Mg2Zn3SSe4 (space group R3m), (10-10) plane strained biaxially by -3% by DFT-PBEsol => m_h* (harmonic average over directions) 0.361 m₀, E_strained − E_unstrained 13.53 meV/atom, average in-plane stress (tensile positive) -3.065 GPa
Ca4TiN4 (space group P-1), -3% uniaxial strain parallel to [001] by DFT-PBEsol => m_h* (harmonic average over directions) 1.330 m₀, E_strained − E_unstrained 3.439 meV/atom, σ (uniaxial, tension positive) -2.143 GPa
In2Al3N5 (space group C2/m) by TM => m_h* (harmonic average over directions) 0.593 m₀
C6H6N2O2 (space group Pna2_1), at p = 2 GPa by PBEsol+D3 (remark: doubtful) => m_h* (harmonic average over directions) 4.427 m₀